Task: estimate the r2SCAN+rVV10 result for tetragonal ordered SrSe0.5S0.5 (P4/nmm).
Answer: mean Bader atomic volume of strontium 19.2 Å³, mean Bader atomic volume of selenium 39.9 Å³ and mean Bader atomic volume of sulfur 37.0 Å³

Q: What does DFT-r2SCAN give for rhombohedral nickel beryllium silicide (Ni3Be2Si2) (R3m)?
A: The mean Bader atomic volume of nickel is 14.3 Å³, the mean Bader atomic volume of beryllium is 2.2 Å³ and the mean Bader atomic volume of silicon is 13.2 Å³.

Task: estimate the DFT-r2SCAN result for orthorhombic CaAuIn intermetallic (Pnma).
Answer: mean Bader atomic volume of calcium 14.6 Å³, mean Bader atomic volume of gold 32.2 Å³ and mean Bader atomic volume of indium 24.9 Å³

Q: What does DFT-r2SCAN give for CaFeIrSi2 (I-4m2)?
A: The mean Bader atomic volume of calcium is 12.6 Å³, the mean Bader atomic volume of iron is 13.2 Å³, the mean Bader atomic volume of iridium is 24.3 Å³ and the mean Bader atomic volume of silicon is 15.6 Å³.

Task: estimate the DFT-r2SCAN result for cubic silver arsenide (Pm-3m).
Answer: mean Bader atomic volume of silver 16.9 Å³ and mean Bader atomic volume of arsenic 19.7 Å³

Task: estimate the DFT-r2SCAN result for monoclinic GaLiSi2O6 (C2/c).
Answer: mean Bader atomic volume of lithium 3.4 Å³, mean Bader atomic volume of gallium 6.9 Å³, mean Bader atomic volume of silicon 2.7 Å³ and mean Bader atomic volume of oxygen 14.3 Å³

Q: What does DFT-r2SCAN give for zeta-dimanganese nitride?
A: The mean Bader atomic volume of manganese is 11.5 Å³ and the mean Bader atomic volume of nitrogen is 10.2 Å³.

Task: estimate the DFT-r2SCAN result for orthorhombic Hf2RhPt5 intermetallic (Pbam).
Answer: mean Bader atomic volume of hafnium 11.4 Å³, mean Bader atomic volume of rhodium 15.6 Å³ and mean Bader atomic volume of platinum 17.7 Å³

Q: What does DFT-r2SCAN give for Ti3Ga5 (Cmcm)?
A: The mean Bader atomic volume of titanium is 11.4 Å³ and the mean Bader atomic volume of gallium is 17.9 Å³.

Q: What does DFT-r2SCAN give for monoclinic Y5O10Te2Cl3 (C2/m)?
A: The mean Bader atomic volume of yttrium is 12.8 Å³, the mean Bader atomic volume of tellurium is 18.4 Å³, the mean Bader atomic volume of chlorine is 30.1 Å³ and the mean Bader atomic volume of oxygen is 14.4 Å³.

Task: estimate the r2SCAN+rVV10 result for C18H12Dy2O14 (P-1).
Answer: mean Bader atomic volume of dysprosium 12.9 Å³, mean Bader atomic volume of hydrogen 4.6 Å³, mean Bader atomic volume of carbon 9.2 Å³ and mean Bader atomic volume of oxygen 15.7 Å³

Task: estimate the DFT-r2SCAN result for tetragonal Sc3PdAu2 intermetallic (P4/mmm).
Answer: mean Bader atomic volume of scandium 11.0 Å³, mean Bader atomic volume of palladium 25.3 Å³ and mean Bader atomic volume of gold 27.5 Å³

Q: What does DFT-r2SCAN give for rhombohedral lithium barium technetium nitride (Li3BaTcN3) (R-3)?
A: The mean Bader atomic volume of lithium is 3.2 Å³, the mean Bader atomic volume of barium is 23.0 Å³, the mean Bader atomic volume of technetium is 15.5 Å³ and the mean Bader atomic volume of nitrogen is 18.1 Å³.

Task: estimate the DFT-r2SCAN result for monoclinic Ti8ZnBi2 intermetallic (C2/m).
Answer: mean Bader atomic volume of titanium 15.2 Å³, mean Bader atomic volume of zinc 21.1 Å³ and mean Bader atomic volume of bismuth 30.7 Å³

Q: What does DFT-r2SCAN give for NiPd2Se4 (C2/m)?
A: The mean Bader atomic volume of nickel is 10.9 Å³, the mean Bader atomic volume of palladium is 16.0 Å³ and the mean Bader atomic volume of selenium is 21.5 Å³.

Q: What does DFT-r2SCAN give for orthorhombic La3CoGa10 intermetallic (Pmmm)?
A: The mean Bader atomic volume of lanthanum is 23.2 Å³, the mean Bader atomic volume of cobalt is 14.8 Å³ and the mean Bader atomic volume of gallium is 20.1 Å³.

Q: What does r2SCAN+U give for rhombohedral zinc nickel oxide (ZnNi4O8) (R-3m)?
A: The mean Bader atomic volume of zinc is 9.4 Å³, the mean Bader atomic volume of nickel is 7.2 Å³ and the mean Bader atomic volume of oxygen is 12.3 Å³.

Task: estimate the DFT-r2SCAN result for orthorhombic YZn2In intermetallic (Pmma).
Answer: mean Bader atomic volume of yttrium 17.7 Å³, mean Bader atomic volume of zinc 16.8 Å³ and mean Bader atomic volume of indium 29.4 Å³

Q: What does r2SCAN+rVV10 give for orthorhombic potassium copper tantalum sulfide (K2CuTaS4) (Fddd)?
A: The mean Bader atomic volume of potassium is 22.0 Å³, the mean Bader atomic volume of copper is 13.9 Å³, the mean Bader atomic volume of tantalum is 14.1 Å³ and the mean Bader atomic volume of sulfur is 33.3 Å³.

Task: estimate the r2SCAN+U result for triclinic lithium cobalt manganese oxide (Li5Co2MnO8) (P1).
Answer: mean Bader atomic volume of lithium 2.8 Å³, mean Bader atomic volume of cobalt 6.9 Å³, mean Bader atomic volume of manganese 6.5 Å³ and mean Bader atomic volume of oxygen 11.8 Å³

Q: What does r2SCAN+U+rVV10 give for K2AgCuCl6 (C2/m)?
A: The mean Bader atomic volume of potassium is 21.6 Å³, the mean Bader atomic volume of silver is 16.0 Å³, the mean Bader atomic volume of copper is 10.4 Å³ and the mean Bader atomic volume of chlorine is 28.3 Å³.

Task: estimate the DFT-r2SCAN result for cubic V6IrPt intermetallic (Pm-3).
Answer: mean Bader atomic volume of vanadium 10.6 Å³, mean Bader atomic volume of iridium 22.8 Å³ and mean Bader atomic volume of platinum 22.3 Å³

Q: What does DFT-r2SCAN give for tetragonal Sc4CoAu3 intermetallic (P4/mmm)?
A: The mean Bader atomic volume of scandium is 11.0 Å³, the mean Bader atomic volume of cobalt is 22.0 Å³ and the mean Bader atomic volume of gold is 27.3 Å³.

Q: What does DFT-r2SCAN give for filled skutterudite Os4CeSb12?
A: The mean Bader atomic volume of cerium is 23.0 Å³, the mean Bader atomic volume of osmium is 21.7 Å³ and the mean Bader atomic volume of antimony is 25.0 Å³.

Q: What does DFT-r2SCAN give for orthorhombic barium niobium oxide (Ba4Nb4O11) (Cmmm)?
A: The mean Bader atomic volume of barium is 21.9 Å³, the mean Bader atomic volume of niobium is 12.4 Å³ and the mean Bader atomic volume of oxygen is 12.6 Å³.

Q: What does DFT-r2SCAN give for hexagonal BaNi3Au2 intermetallic (P6/mmm)?
A: The mean Bader atomic volume of barium is 23.1 Å³, the mean Bader atomic volume of nickel is 14.6 Å³ and the mean Bader atomic volume of gold is 20.4 Å³.

Q: What does r2SCAN+rVV10 give for orthorhombic ordered SnSe0.75S0.25 (Pmn2_1)?
A: The mean Bader atomic volume of tin is 24.3 Å³, the mean Bader atomic volume of selenium is 30.5 Å³ and the mean Bader atomic volume of sulfur is 27.8 Å³.

Q: What does DFT-r2SCAN give for monoclinic Ag2Zn3Al2 intermetallic (C2/m)?
A: The mean Bader atomic volume of silver is 20.2 Å³, the mean Bader atomic volume of zinc is 14.8 Å³ and the mean Bader atomic volume of aluminum is 12.4 Å³.

Task: estimate the DFT-r2SCAN result for Ti2VRu3 (P4/mmm).
Answer: mean Bader atomic volume of titanium 9.0 Å³, mean Bader atomic volume of vanadium 9.7 Å³ and mean Bader atomic volume of ruthenium 18.9 Å³

Q: What does DFT-r2SCAN give for CaLa3In2 (Pmma)?
A: The mean Bader atomic volume of calcium is 17.8 Å³, the mean Bader atomic volume of lanthanum is 28.9 Å³ and the mean Bader atomic volume of indium is 45.9 Å³.

Task: estimate the r2SCAN+U result for monoclinic americium vanadium oxide (Am5V2O12) (C2/m).
Answer: mean Bader atomic volume of americium 17.3 Å³, mean Bader atomic volume of vanadium 6.9 Å³ and mean Bader atomic volume of oxygen 13.3 Å³

Q: What does DFT-r2SCAN give for tetragonal tantalum manganese germanide (Ta4MnGe) (P4/mcc)?
A: The mean Bader atomic volume of tantalum is 16.8 Å³, the mean Bader atomic volume of manganese is 14.4 Å³ and the mean Bader atomic volume of germanium is 18.0 Å³.